Calculated properties

crystal, space group, case, theory, remark, result
orthorhombic CuAlSeS, I2₁2₁2₁, "neutral copper vacancy (VCu), Cu-rich", DFT-r2SCAN, -, formation enthalpy 0.46 eV
monoclinic TaO₂, P2₁/c, "(111̄) surface, top layer O, then O and Ta", DFT-r2SCAN, -, "O surface-atom displacement along the outward normal, referenced to the slab center -0.20 Å"
orthorhombic In₂AlN₃, Cmc2₁, magnesium substitutional on aluminum (MgAl), r²SCAN with HSE06 band edges, further charges may be stable, (0/1−) charge transition level above the VBM 0.58 eV; (0/1−) charge transition level below the CBM 1.48 eV
monoclinic Al₂Se₃, Cc, "antisite aluminum on the selenium sublattice (AlSe), 4a site at (0.15, 0.25, 0.89)", DFT-HSE06, further charges may be stable, (3+/2+) charge transition level above the VBM 0.50 eV; (3+/2+) charge transition level below the CBM 2.47 eV; (2+/1+) charge transition level above the VBM 0.71 eV; (2+/1+) charge transition level below the CBM 2.26 eV; (1+/0) charge transition level above the VBM 1.43 eV; (1+/0) charge transition level below the CBM 1.54 eV
cubic CdPo, F4̄3m, "(110) surface, top layer CdPo, then CdPo", r²SCAN+rVV10, -, half the trace of the surface stress tensor (tensile positive) 0.4 N/m
chalcostibite CuSbS₂, -, "fluorine substitutional on sulfur (FS), 4c site at fractional coordinates (0.38, 0.25, 0.6), growth optimized for forming this defect", r²SCAN+rVV10 with HSE06 band edges, further charges may be stable, defect formation energy at the valence band maximum (q = +1) 0.38 eV; defect formation energy at the valence band maximum (q = 0) 1.51 eV; defect formation energy at the valence band maximum (q = -1) 2.59 eV
CsCl-type RhAl, -, dilute In dopant, DFT-r2SCAN, it replaces Al; with a chemical potential of -2.33 eV for the replaced atom, solution energy relative to the elemental solute -0.41 eV
spinel ZnIn2O4, Fd-3m, Zn on In's site, DFT-HSE06, -, (1+/0) charge transition level above the VBM 0.31 eV; (1+/0) charge transition level below the CBM 2.64 eV; (0/1−) charge transition level above the VBM 0.75 eV; (0/1−) charge transition level below the CBM 2.20 eV
monoclinic GaPoBr, P2₁/c, magnesium substitutional on gallium (MgGa), r²SCAN+rVV10 with HSE06 band edges, further charges may be stable, free-to-bound emission linewidth at room temperature (electron capture in charge state 0) 0.41 eV
La5Ru2, C2/c, "(110) surface, ending in La over Ru", DFT-r2SCAN, -, surface energy 0.82 J m-2
alpha-Ge₃N₄, -, "germanium vacancy (VGe), crystallographic site 6c, frac. coords. [0.09, 0.83, 0.3]", r²SCAN with HSE06 band edges, further charges may be stable, (2+/0) charge transition level above the VBM 0.95 eV; (2+/0) charge transition level below the CBM 2.84 eV; (0/1−) charge transition level above the VBM 2.65 eV; (0/1−) charge transition level below the CBM 1.15 eV; (1−/2−) charge transition level above the VBM 2.80 eV; (1−/2−) charge transition level below the CBM 1.00 eV
SrZrSe3, Pnma, "(001) surface, ending in Se over Sr", r²SCAN+rVV10, -, half the trace of the surface stress tensor (tensile positive) -0.2 N/m
InTeCl, P21/c, -, DFT-HSE06, -, calculated Eg (1L) 2.83 eV
ScₓHf₁₋ₓAl₃ (x = 0.75), Pm3̄m, random-alloy phase, DFT-r2SCAN, -, volume per atom 16.9 A^3/atom
orthorhombic Ba₂Cu₃O₅, Immm, "(011) surface, top layer half a plane of Ba, then O", DFT-r2SCAN, -, work function φ 2.25 eV
monoclinic InGaZnO₄, P2/m, "hafnium–vacancy defect pair (HfIn–VIn), ordered alloy structure", DFT-r2SCAN, the host may rearrange around Hf_In–v_In(+1); Hf_In–v_In can rearrange into a lower defect, (1+/1−) charge transition level above the VBM 0.01 eV